With EAM (force field), we obtain for triclinic Al3Cu2Ni3 (space group P-1) a shear modulus (VRH average) of 21.21 GPa, a polycrystalline Young's modulus (Hill) of 57.84 GPa, a Voigt-Reuss-Hill Poisson ratio ν_VRH of 0.363, a polycrystalline longitudinal elastic wave velocity v_l of 4.073 km s⁻¹, a transverse wave speed c_T in a polycrystalline solid of 1.888 km s⁻¹ and a Debye temperature from elastic constants of 266.6 K.
Calculations on P substituting for S (next to 4 Zn) in Mg2Zn3S4Se (space group I-4m2) (1 in 12) with r2SCAN+D3(BJ)-ATM yield a computed largest energy gap near the Fermi level of 2.334 eV and a computed energy gap between occupied and unoccupied states of 0.178 eV.
Calculations on a V_S^{×} center (site 2 of 2) in orthorhombic ordered PbS0.8Te0.2 (space group Immm) (relative to the pure elements, supercell of 30 atoms) with PET-MAD-S 1.6 (machine-learned potential) yield an E_f of 2.84 eV.
With DFT-r2SCAN, we obtain for a neutral As vacancy in CsNa2As (space group Pmmn) (32-atom cell) a mean radial displacement of the defect's first coordination shell (positive outward) of 0.061 Å and a largest displacement magnitude among host-lattice atoms of 0.259 Å.